Calculated properties

R3m InGaZnO₄ with 25% of the In atoms replaced by La (3.1×10²¹ cm⁻³) (crystal with Ga and Zn in separate layers, periodic array of neutral dopants, at the undoped r2SCAN lattice, no spin-orbit coupling) was studied in LAK on r2SCAN geometries (remark: not checked against measurements), where its shift of the valence band maximum on doping, referenced to the host atomic cores equals 0.001 eV, its unfolded spectral weight of the valence band maximum equals 96 %, its atom-projected weight of La at the valence band edge EV equals 0.3 %, its CBM shift upon doping, with host-core alignment equals 0.334 eV, its spectral weight PKm(k) of the conduction band edge state equals 87 % and its La character of the CBM equals 0.7 %.

Within TASK on r2SCAN geometries, heavily aluminum-doped SiGe (F-43m, 1.5×10²¹ dopant atoms/cm³ on 6.25% of the germanium sites) (ordered alloy, periodic array of neutral dopants, at the undoped r2SCAN lattice, no spin-orbit coupling) (remark: not checked against measurements) is found to have a shift of the valence band maximum on doping, referenced to the host atomic cores of 0.182 eV, an unfolded spectral weight of the valence band maximum of 96 %, an atom-projected weight of Al at the valence band edge EV of 3.4 %, a CBM shift upon doping, with host-core alignment of 0.088 eV, a spectral weight PKm(k) of the conduction band edge state of 98 % and an Al character of the CBM of 1.5 %.

Within HSE06 on r2SCAN geometries, 3C-SiC (F-43m) containing 1.8×10²¹ cm⁻³ of substitutional Sb_Si (3.7% of the Si sublattice) (periodic array of neutral dopants, at the undoped r2SCAN lattice, no spin-orbit coupling) (remark: not checked against measurements) is found to have a shift of the valence band maximum on doping, referenced to the host atomic cores of -0.068 eV, an unfolded spectral weight of the valence band maximum of 99 %, an atom-projected weight of Sb at the valence band edge EV of 2.1 %, a CBM shift upon doping, with host-core alignment of -0.162 eV, a spectral weight PKm(k) of the conduction band edge state of 99 % and a Sb character of the CBM of 9.3 %.

Within TASK on r2SCAN geometries, heavily silicon-doped InAs (F-43m, 1.1×10²¹ dopant atoms/cm³ on 6.25% of the arsenic sites) (periodic array of neutral dopants, at the undoped r2SCAN+rVV10 lattice, no spin-orbit coupling) (remark: not checked against measurements) is found to have a shift of the valence band maximum on doping, referenced to the host atomic cores of 0.173 eV, an unfolded spectral weight of the valence band maximum of 95 %, an atom-projected weight of Si at the valence band edge EV of 6.4 %, a CBM shift upon doping, with host-core alignment of 0.208 eV, a spectral weight PKm(k) of the conduction band edge state of 97 % and a Si character of the CBM of 2.6 %.

In-doped β-Ga₂O₃ (C2/m, 4.17% of Ga sites substituted, 1.6×10²¹ cm⁻³) (periodic array of neutral dopants, site beside 6 O, at the undoped r2SCAN lattice, site symmetry m, no spin-orbit coupling) was studied in LAK on r2SCAN geometries (remark: not checked against measurements), where its shift of the valence band maximum on doping, referenced to the host atomic cores equals -0.013 eV, its unfolded spectral weight of the valence band maximum equals 97 %, its atom-projected weight of In at the valence band edge EV equals 0.4 %, its CBM shift upon doping, with host-core alignment equals 0.021 eV, its spectral weight PKm(k) of the conduction band edge state equals 99 % and its In character of the CBM equals 3.5 %.

Within r²SCAN, Zn-doped GaAs (F-43m, 6.9×10²⁰ cm⁻³, 3.12% of Ga sites substituted) (periodic array of neutral dopants, at the undoped r2SCAN lattice, no spin-orbit coupling) (remark: not checked against measurements) is found to have a shift of the valence band maximum on doping, referenced to the host atomic cores of 0.076 eV, an unfolded spectral weight of the valence band maximum of 98 %, an atom-projected weight of Zn at the valence band edge EV of 1.8 %, a CBM shift upon doping, with host-core alignment of 0.062 eV, a spectral weight PKm(k) of the conduction band edge state of 97 % and a Zn character of the CBM of 0.5 %.

ZnO (P63mc) with Si on 6.25% of the Zn sites (2.6×10²¹ cm⁻³) (periodic array of neutral dopants, at the undoped r2SCAN lattice, no spin-orbit coupling) was studied in LAK on r2SCAN geometries (remark: not checked against measurements), where its shift of the valence band maximum on doping, referenced to the host atomic cores equals -0.039 eV, its unfolded spectral weight of the valence band maximum equals 67 %, its atom-projected weight of Si at the valence band edge EV equals 0.0 %, its CBM shift upon doping, with host-core alignment equals -0.332 eV, its spectral weight PKm(k) of the conduction band edge state equals 92 % and its Si character of the CBM equals 3.0 %.

cubic In₂O₃ (space group Ia-3) in which Sn replaces 3.12% of the In atoms (9.5×10²⁰ cm⁻³) (periodic array of neutral dopants, site beside 6 O, at the undoped r2SCAN lattice, site symmetry -3, no spin-orbit coupling) was studied in HSE06 on r2SCAN geometries (remark: not checked against measurements; another form is close in energy, and other methods may prefer it), where its shift of the valence band maximum on doping, referenced to the host atomic cores equals -0.041 eV, its unfolded spectral weight of the valence band maximum equals 97 %, its atom-projected weight of Sn at the valence band edge EV equals 0.1 %, its CBM shift upon doping, with host-core alignment equals -0.183 eV, its spectral weight PKm(k) of the conduction band edge state equals 99 % and its Sn character of the CBM equals 2.8 %.

Within LAK on r2SCAN geometries, InGaZnO4 (R3m) with W on 11.1% of the In sites (1.4×10²¹ cm⁻³) (crystal with Ga and Zn in separate layers, periodic array of neutral dopants, at the undoped r2SCAN lattice, site symmetry m, no spin-orbit coupling) (remark: not checked against measurements; dopant states pin the Fermi level, so the carrier count is an estimate) is found to have a shift of the valence band maximum on doping, referenced to the host atomic cores of -0.009 eV, an unfolded spectral weight of the valence band maximum of 99 %, an atom-projected weight of W at the valence band edge EV of 0.1 %, a minority-spin VBM minus majority-spin VBM of 0.003 eV, a CBM shift upon doping, with host-core alignment of 0.045 eV and a spectral weight PKm(k) of the conduction band edge state of 89 %.

Si-doped SnO₂ (P42/mnm, 3.12% of Sn sites substituted, 8.6×10²⁰ cm⁻³) (periodic array of neutral dopants, at the undoped r2SCAN lattice, no spin-orbit coupling) was studied in HSE06 on r2SCAN geometries (remark: not checked against measurements), where its shift of the valence band maximum on doping, referenced to the host atomic cores equals 0.128 eV, its unfolded spectral weight of the valence band maximum equals 80 %, its atom-projected weight of Si at the valence band edge EV equals 0.0 %, its CBM shift upon doping, with host-core alignment equals -0.036 eV, its spectral weight PKm(k) of the conduction band edge state equals 100 % and its Si character of the CBM equals 1.0 %.

4H-SiC (P63mc) with P on 2.08% of the Si sites (1.0×10²¹ cm⁻³) (periodic array of neutral dopants, site beside 4 C (quasi-cubic), at the undoped r2SCAN lattice, site symmetry 3m, no spin-orbit coupling) was studied in HSE06 on r2SCAN geometries (remark: not checked against measurements; another form is close in energy, and other methods may prefer it), where its shift of the valence band maximum on doping, referenced to the host atomic cores equals -0.034 eV, its unfolded spectral weight of the valence band maximum equals 99 %, its atom-projected weight of P at the valence band edge EV equals 0.5 %, its CBM shift upon doping, with host-core alignment equals -0.061 eV, its spectral weight PKm(k) of the conduction band edge state equals 99 % and its P character of the CBM equals 3.1 %.

Within HSE06 on r2SCAN geometries, InGaZnO4 (R3m) with Ce on 11.1% of the Ga sites (1.4×10²¹ cm⁻³) (crystal with Ga and Zn in separate layers, periodic array of neutral dopants, at the undoped r2SCAN lattice, no spin-orbit coupling) (remark: not checked against measurements) is found to have a shift of the valence band maximum on doping, referenced to the host atomic cores of 0.023 eV, an unfolded spectral weight of the valence band maximum of 92 %, an atom-projected weight of Ce at the valence band edge EV of 0.3 % and a minority-spin VBM minus majority-spin VBM of 0.003 eV.

Within HSE06 on r2SCAN geometries, Si (Fd-3m) doped with 1.85 at.% substitutional N (9.2×10²⁰ cm⁻³) (periodic array of neutral dopants, at the undoped r2SCAN lattice, site symmetry 3m, no spin-orbit coupling) (remark: not checked against measurements; another form is close in energy, and other methods may prefer it) is found to have a shift of the valence band maximum on doping, referenced to the host atomic cores of -0.026 eV, an unfolded spectral weight of the valence band maximum of 90 %, an atom-projected weight of N at the valence band edge EV of 1.9 %, a minority-spin VBM minus majority-spin VBM of -0.005 eV, a CBM shift upon doping, with host-core alignment of 0.009 eV and a spectral weight PKm(k) of the conduction band edge state of 75 %.

Within r²SCAN, B-doped SiGe (F-43m, 2.2×10²⁰ cm⁻³, 0.926% of Si sites substituted) (ordered alloy, periodic array of neutral dopants, at the undoped r2SCAN lattice, no spin-orbit coupling) (remark: not checked against measurements) is found to have a shift of the valence band maximum on doping, referenced to the host atomic cores of 0.026 eV, an unfolded spectral weight of the valence band maximum of 100 %, an atom-projected weight of B at the valence band edge EV of 0.7 %, a CBM shift upon doping, with host-core alignment of 0.018 eV, a spectral weight PKm(k) of the conduction band edge state of 100 % and a B character of the CBM of 0.2 %.

Within TASK on r2SCAN geometries, Sn-doped InAs (F-43m, 2.8×10²⁰ cm⁻³, 1.56% of In sites substituted) (periodic array of neutral dopants, at the undoped r2SCAN+rVV10 lattice, no spin-orbit coupling) (remark: not checked against measurements) is found to have a shift of the valence band maximum on doping, referenced to the host atomic cores of -0.021 eV, an unfolded spectral weight of the valence band maximum of 99 %, an atom-projected weight of Sn at the valence band edge EV of 0.2 %, a CBM shift upon doping, with host-core alignment of -0.070 eV, a spectral weight PKm(k) of the conduction band edge state of 97 % and a Sn character of the CBM of 2.1 %.

Within HSE06 on r2SCAN geometries, Ge (Fd-3m) with N on 3.12% of the Ge sites (1.4×10²¹ cm⁻³) (periodic array of neutral dopants, at the undoped r2SCAN lattice, no spin-orbit coupling, conduction band edge taken at L) (remark: not checked against measurements; its carriers are neither clearly free nor bound) is found to have a shift of the valence band maximum on doping, referenced to the host atomic cores of -0.135 eV, an unfolded spectral weight of the valence band maximum of 86 % and an atom-projected weight of N at the valence band edge EV of 3.1 %.

P63mc 4H-SiC with 2.78% Sb occupancy of the Si sublattice (1.3×10²¹ cm⁻³) (periodic array of neutral dopants, site beside 4 C (quasi-cubic), at the undoped r2SCAN lattice, site symmetry 3m, no spin-orbit coupling) was studied in r²SCAN (remark: not checked against measurements; another form is close in energy, and other methods may prefer it), where its shift of the valence band maximum on doping, referenced to the host atomic cores equals -0.050 eV, its unfolded spectral weight of the valence band maximum equals 99 %, its atom-projected weight of Sb at the valence band edge EV equals 1.1 %, its CBM shift upon doping, with host-core alignment equals -0.105 eV, its spectral weight PKm(k) of the conduction band edge state equals 99 % and its Sb character of the CBM equals 7.2 %.

monoclinic β-Ga₂O₃ (C2/m) with 2.5% of the Ga atoms replaced by Sb (9.5×10²⁰ cm⁻³) (periodic array of neutral dopants, site beside 6 O, at the undoped r2SCAN lattice, site symmetry m, no spin-orbit coupling) was studied in r²SCAN (remark: not checked against measurements), where its shift of the valence band maximum on doping, referenced to the host atomic cores equals -0.017 eV, its unfolded spectral weight of the valence band maximum equals 97 % and its atom-projected weight of Sb at the valence band edge EV equals 0.1 %.

Within r²SCAN, R3m InGaZnO₄ with 25% of the Ga atoms replaced by Ta (3.1×10²¹ cm⁻³) (crystal with Ga and Zn in separate layers, periodic array of neutral dopants, at the undoped r2SCAN lattice, no spin-orbit coupling) (remark: not checked against measurements; dopant states pin the Fermi level, so the carrier count is an estimate) is found to have a shift of the valence band maximum on doping, referenced to the host atomic cores of -0.212 eV, an unfolded spectral weight of the valence band maximum of 92 %, an atom-projected weight of Ta at the valence band edge EV of 0.8 %, a minority-spin VBM minus majority-spin VBM of 0.014 eV, a CBM shift upon doping, with host-core alignment of -0.037 eV and a spectral weight PKm(k) of the conduction band edge state of 96 %.

Si-doped InP (F-43m, 7.3×10²⁰ cm⁻³, 3.7% of P sites substituted) (periodic array of neutral dopants, at the undoped r2SCAN+rVV10 lattice, no spin-orbit coupling) was studied in HSE06 on r2SCAN geometries (remark: not checked against measurements), where its shift of the valence band maximum on doping, referenced to the host atomic cores equals 0.239 eV, its unfolded spectral weight of the valence band maximum equals 79 %, its atom-projected weight of Si at the valence band edge EV equals 9.3 %, its CBM shift upon doping, with host-core alignment equals 0.086 eV, its spectral weight PKm(k) of the conduction band edge state equals 97 % and its Si character of the CBM equals 0.8 %.

3C-SiC (F-43m) containing 1.8×10²¹ cm⁻³ of substitutional Ge_Si (3.7% of the Si sublattice) (periodic array of neutral dopants, at the undoped r2SCAN lattice, no spin-orbit coupling) was studied in r²SCAN (remark: not checked against measurements), where its shift of the valence band maximum on doping, referenced to the host atomic cores equals 0.016 eV, its unfolded spectral weight of the valence band maximum equals 98 %, its atom-projected weight of Ge at the valence band edge EV equals 1.8 %, its CBM shift upon doping, with host-core alignment equals 0.023 eV, its spectral weight PKm(k) of the conduction band edge state equals 99 % and its Ge character of the CBM equals 2.9 %.

Within LAK on r2SCAN geometries, rhombohedral (R3m) InGaZnO₄ in which 6.25% of the Ga is replaced by Si ([Si] = 7.7×10²⁰ cm⁻³) (crystal with Ga and Zn in separate layers, periodic array of neutral dopants, at the undoped r2SCAN lattice, no spin-orbit coupling) (remark: not checked against measurements) is found to have a shift of the valence band maximum on doping, referenced to the host atomic cores of -0.038 eV, an unfolded spectral weight of the valence band maximum of 96 %, an atom-projected weight of Si at the valence band edge EV of 0.0 %, a CBM shift upon doping, with host-core alignment of -0.034 eV, a spectral weight PKm(k) of the conduction band edge state of 99 % and a Si character of the CBM of 0.7 %.

Within LAK on r2SCAN geometries, arsenic-doped Si₃Ge (P-4m2) with [As_Si] = 1.5×10²¹ cm⁻³ (4.17% of that sublattice) (ordered alloy, periodic array of neutral dopants, site beside 2 Si and 2 Ge, at the undoped r2SCAN lattice, site symmetry mm2, no spin-orbit coupling) (remark: not checked against measurements; another form is close in energy, and other methods may prefer it) is found to have a shift of the valence band maximum on doping, referenced to the host atomic cores of -0.099 eV, an unfolded spectral weight of the valence band maximum of 98 %, an atom-projected weight of As at the valence band edge EV of 3.0 %, a CBM shift upon doping, with host-core alignment of -0.075 eV, a spectral weight PKm(k) of the conduction band edge state of 99 % and an As character of the CBM of 3.4 %.

Within TASK on r2SCAN geometries, InGaZnO4 (R3m) with Al on 4% of the Zn sites (4.9×10²⁰ cm⁻³) (crystal with Ga and Zn in separate layers, periodic array of neutral dopants, at the undoped r2SCAN lattice, no spin-orbit coupling) (remark: not checked against measurements) is found to have a shift of the valence band maximum on doping, referenced to the host atomic cores of -0.031 eV, an unfolded spectral weight of the valence band maximum of 88 %, an atom-projected weight of Al at the valence band edge EV of 0.0 %, a CBM shift upon doping, with host-core alignment of -0.037 eV, a spectral weight PKm(k) of the conduction band edge state of 100 % and an Al character of the CBM of 0.2 %.